Simulation summary

4H-zinc sulfide, -4.5% (0001) biaxial strain, out-of-plane dimension fixed | revPBE+D3(BJ) | energy relative to the unstrained cell: 53.28 meV/atom
alpha-silicon nitride (P31c), -2.4% strain along [11-20], no Poisson relaxation | PBE (remark: doubtful) | energy relative to the unstrained cell: 8.022 meV/atom
IrAl5Cu (P-6m2), (0001) plane strained biaxially by +4.5% | PET-OMAD-S (machine-learned potential) | energy relative to the unstrained cell: 21.70 meV/atom | mean in-plane stress, positive in tension: 4.838 GPa
ordered Mg0.25Cd0.25Zn0.5O (Amm2), strained +1.5% in shear between [001] and [010] | PBEsol | energy relative to the unstrained cell: 0.153 meV/atom | shear stress: 0.249 GPa
ZrSeTe (P-6m2), uniaxial [11-20] strain of +1% | PBE+D3(BJ) | energy relative to the unstrained cell: 0.366 meV/atom | uniaxial stress, positive in tension: 0.384 GPa
RuNi (P4/mmm), uniaxial [100] strain of -1.5% | PET-OMat-S (machine-learned potential) | energy relative to the unstrained cell: 1.989 meV/atom | uniaxial stress, positive in tension: -3.508 GPa
RbYCr2O6 (P4/mmm), uniaxial [100] strain of -1.2% | RPBE (remark: doubtful: it includes the strain energy of another functional's geometry) | energy relative to the unstrained cell: 2.612 meV/atom
ordered HfSn0.5Si0.5O4 (I-4m2), (100) plane strained biaxially by +4.5% | r2SCAN+D3(BJ)-ATM | energy relative to the unstrained cell: 51.25 meV/atom | mean in-plane stress, positive in tension: 14.47 GPa
Ti4C3N (R-3m), (0001) plane strained biaxially by +2.4% | GFN1-xTB (tight binding) | energy relative to the unstrained cell: 16.10 meV/atom | mean in-plane stress, positive in tension: 10.44 GPa
TiNbCN (Cm), (001) plane strained biaxially by -1.5% | PET-MAD-S 1.6 (machine-learned potential) | energy relative to the unstrained cell: 6.941 meV/atom | mean in-plane stress, positive in tension: -7.180 GPa
Ag3CuNi2Sn2 (Pm), +2% strain along [001], no Poisson relaxation | PBEsol | energy relative to the unstrained cell: 3.077 meV/atom | uniaxial stress, positive in tension: 3.184 GPa
ordered Mg0.5Cd0.5Se0.25Te0.75 (Cm), uniaxial [001] strain of -0.8% | PBEsol | energy relative to the unstrained cell: 0.260 meV/atom | uniaxial stress, positive in tension: -0.283 GPa